DFT results

Task: estimate the r2SCAN result for a (001)-oriented surface of tetragonal TiW2Au [P42/mmc, no. 131].
Answer: adsorption energy of whole H2O in r2SCAN -1.09 eV

Q: What does r²SCAN+U ΔSCF, scaled to measurement give for rhombohedral NaBa4Lu3H6O6 [R-3, no. 148]?
A: The estimated energy of Ce³⁺'s lowest 4f-5d absorption is 2.39 eV.